{"compound": "diamond cubic silicon", "system": "complex formed by a Mn interstitial and a substitutional B atom, charge +1, spin 5/2, about C3v symmetry, nucleus: Si with 4 Si at 2.35 to 2.36 Å, 4.84 Å from the atom with the most spin, mean of 3 alike", "method": "hybrid DFT (HSE06)", "remark": "the isotropic part lacks core polarization", "isotropic hyperfine interaction with the ²⁹Si nucleus [MHz]": -3.21, "²⁹Si anisotropic hyperfine parameter b (with A∥ = a + 2b) [MHz]": -0.69}
{"compound": "low quartz (silica)", "system": "complex formed by a F interstitial and a N-on-O substitution, charge -1, spin 1/2, about C1 symmetry, nucleus: Si with 3 O at 1.62 to 1.63 Å and 1 N at 1.69 Å, 1.69 Å from the atom with the most spin", "method": "DD-PBE0 on HSE06 geometries", "remark": "the isotropic part lacks core polarization", "isotropic hyperfine interaction with the ²⁹Si nucleus [MHz]": 35.5, "²⁹Si anisotropic hyperfine parameter b (with A∥ = a + 2b) [MHz]": -2.95}
{"compound": "β-silicon nitride", "space_group": "P6_3/m", "system": "Sb-on-N substitution, charge -3, spin 1/2, on the N site with 3 Si at a mean 1.74 Å, about C1 symmetry, nucleus: Si with 4 N at 1.71 to 1.82 Å, 2.69 Å from the atom with the most spin", "method": "r2SCAN on HSE06 geometries", "remark": "this charge is never the stable one; the isotropic part lacks core polarization", "isotropic hyperfine interaction with the ²⁹Si nucleus [MHz]": -13.1, "²⁹Si anisotropic hyperfine parameter b (with A∥ = a + 2b) [MHz]": -5.07}
{"compound": "4H-silicon carbide", "system": "complex formed by a vacancy on the Si sublattice and a Mg-on-Si substitution, 4H polytype, charge +1, spin 3/2, on the quasi-cubic site of Si and the quasi-cubic site of Si, about C1 symmetry, nucleus: Si with 4 C at 1.83 to 1.90 Å, 1.83 Å from the atom with the most spin", "method": "PBEsol on HSE06 geometries", "remark": "a state with opposed spins is lower; the ground state is unsure; the isotropic part lacks core polarization", "isotropic hyperfine interaction with the ²⁹Si nucleus [MHz]": 8.31, "²⁹Si anisotropic hyperfine parameter b (with A∥ = a + 2b) [MHz]": 0.13}
{"compound": "zinc-blende SiGe", "system": "complex formed by a vacancy on the Si sublattice and a C-on-Si substitution, an ordered alloy, charge -1, spin 1/2, about Cs symmetry, nucleus: Si with 4 Ge at 2.40 to 2.41 Å, 2.41 Å from the atom with the most spin, mean of 2 alike", "method": "DD-PBE0 on HSE06 geometries", "remark": "the ground state is unsure; may be spin-contaminated; the isotropic part lacks core polarization", "isotropic hyperfine interaction with the ²⁹Si nucleus [MHz]": -19.7, "²⁹Si anisotropic hyperfine parameter b (with A∥ = a + 2b) [MHz]": -5.74}